DFT results

Calculations on Rh2Sn3S3 (#148) with strained cells' stresses (r2SCAN) yield a longitudinal modulus, as AMSET was given it of 183 GPa.
With strained cells' stresses (r2SCAN+rVV10), we obtain for InAlSb2 (P-4m2) a longitudinal modulus, as AMSET was given it of 87 GPa.
Calculations on ZnGeAsP (#24) with strained cells' stresses (r2SCAN) yield a longitudinal modulus, as AMSET was given it of 142 GPa.
Calculations on CaMgS2 (R-3m) with strained cells' stresses (r2SCAN) yield a longitudinal modulus, as AMSET was given it of 130 GPa.
With strained cells' stresses (r2SCAN), we obtain for Sc2TeSe2 (#71) a longitudinal modulus, as AMSET was given it of 88 GPa.
With strained cells' stresses (r2SCAN+rVV10), we obtain for CaGeSe2 (#6) a longitudinal modulus, as AMSET was given it of 75 GPa.
Calculations on MgGeAs2 (I-42d) (temperature: 900, bands: hse06, carriers: electrons, doping: 19) with strained cells' stresses (r2SCAN) yield a longitudinal modulus, as AMSET was given it of 99 GPa.
Calculations on Sr2Cu2ZrS5 (#12) with strained cells' stresses (r2SCAN) yield a longitudinal modulus, as AMSET was given it of 108 GPa.
Calculations on RhTe6I3 (R-3c) with strained cells' stresses (r2SCAN+rVV10) yield a longitudinal modulus, as AMSET was given it of 32 GPa.
Calculations on Cd3ZnSe4 (#215) with strained cells' stresses (r2SCAN+rVV10) yield a longitudinal modulus, as AMSET was given it of 80 GPa.
Calculations on Ag2GeSe2S (#36) with strained cells' stresses (r2SCAN+rVV10) yield a longitudinal modulus, as AMSET was given it of 69 GPa.
Calculations on sulvanite-type copper vanadium telluride with strained cells' stresses (r2SCAN+rVV10) yield a longitudinal modulus, as AMSET was given it of 65 GPa.